Simulation summary

tetragonal PaYGe2O8 (space group I-4m2) by r²SCAN => number of 4s electrons per germanium atom in filled states 0.6, centre of gravity of the occupied Ge 4s states with respect to the top of the valence band -6.49 eV, number of 4p electrons per germanium atom in filled states 0.9, centre of gravity of the occupied Ge 4p states with respect to the top of the valence band -3.55 eV, number of 2p electrons per oxygen atom in filled states 4.9, centre of gravity of the occupied O 2p states with respect to the top of the valence band -1.86 eV
monoclinic Am2GaMnO6 (space group P21/c) by r2SCAN+U => number of 6d electrons per americium atom in filled states 1.1, centre of gravity of the occupied Am 6d states with respect to the top of the valence band -4.77 eV, number of 5f electrons per americium atom in filled states 6.2, centre of gravity of the occupied Am 5f states with respect to the top of the valence band -0.90 eV, number of 2p electrons per oxygen atom in filled states 4.9, centre of gravity of the occupied O 2p states with respect to the top of the valence band -4.20 eV
trigonal Al2EuGe2 (space group P-3m1) by r²SCAN => number of 4s electrons per germanium atom in filled states 1.2, centroid of the occupied Ge 4s PDOS (EF = 0) -8.94 eV, number of 4p electrons per germanium atom in filled states 3.1, centroid of the occupied Ge 4p PDOS (EF = 0) -2.98 eV
monoclinic KH3P2O6 (space group P21/c) by r²SCAN => number of 3p electrons per potassium atom in filled states 6.0, centre of gravity of the occupied K 3p states with respect to the top of the valence band -11.08 eV, number of 1s electrons per hydrogen atom in filled states 0.4, centre of gravity of the occupied H 1s states with respect to the top of the valence band -7.83 eV, number of 3p electrons per phosphorus atom in filled states 1.5, centre of gravity of the occupied P 3p states with respect to the top of the valence band -5.34 eV